First-principles data

Within r²SCAN, SnPd2As (P21/c) is found to have a magnetic moment per atom of 0.0 Bohr magnetons per atom.
Al7BN8 (Cm) was studied in an optimally tuned hybrid, where its theoretical band-gap energy equals 5.8 eV.
Cd3Ni2Ho2 (061) (Cmmm) (non-spin-polarized) was studied in r²SCAN, where its vacuum work function equals 3.6 eV.
The (02-21) surface of Mg2IrCu3 (R-3m) was studied in r²SCAN, where its surface energy γ equals 1.6 J/m².
Within r²SCAN, Au2PdSr6 (Pnnm) is found to have a bulk modulus B_0 of 22 GPa.
ScTe5 (010) (Cmcm) was studied in r²SCAN, where its vacuum work function equals 5.3 eV.
Within r²SCAN, Ca3Li4Si2N6 (C2/m) is found to have a magnetic moment per atom of 0.0 Bohr magnetons per atom.
Within MPB, on r2SCAN with the gap of HSE06, Ca5Si2N6 (C2/m) is found to have a minimum pitch between two waveguides at 532 nm of 781 nm.
Within derived from AMSET without the carriers' screening of phonons (r2SCAN's bands fitted to HSE06's, with spin-orbit coupling), and from the phonons' Boltzmann equation (r2SCAN+rVV10), CdMg2SeS2 (Cmc21) is found to have a p-type zT_max at 900 K with κ_lat extrapolated from 300 K of 0.138.
Within r²SCAN, Be17Ca12O29 (F-43m) is found to have a G of 66 GPa and a Young's modulus of 166 GPa.
Within HSE06, AlPt2O6 (Pnnm) is found to have a theoretical band-gap energy of 0.0 eV.
HgCd3S4 (P-43m) was studied in ensemble Monte Carlo (on r2SCAN's valleys corrected by HSE06), where its (v_peak − v_d(2E_peak))/v_peak for electrons equals 28 %, its peak electron drift velocity equals 1.98 10⁷ cm/s, its electric field to reach 90% of the maximum electron drift velocity equals 39 kV/cm, its electron drift mobility in the field direction from Monte Carlo simulation equals 560 cm²/Vs, its field E_peak of maximum electron drift velocity equals 51 kV/cm and its average electron energy at 100 kV/cm equals 1.075 eV.
AgSe2 (Pa-3) was studied in r2SCAN+rVV10, where its theoretical density equals 6.51 g/cm^3, its energy relative to competing phases equals -25 meV per atom, its cohesive energy of the solid equals 2.95 eV per atom and its density of states at the Fermi energy equals 0.49 per eV per atom.
Within r²SCAN, Fe14CoGe (Cmmm) is found to have a G of 75 GPa and a Young's modulus of 196 GPa.
Ho2Pt2Cd3 (Cmmm) was studied in r²SCAN, where its formation energy equals -0.8 eV per atom.
Cs2Se (Pnma) was studied in a photodiode's simulation (drift-diffusion, with HSE06's gap and AMSET on r2SCAN's bands) (remark: for evenly absorbed light, since the calculation absorbs none), where its photodiode 3 dB bandwidth equals 0.08 GHz and its J_sat equals 11.5 A/cm².